Calculated properties

Task: estimate the r2SCAN result for Zr3GeO8 (I-42m).
Answer: static dielectric constant κ 23.1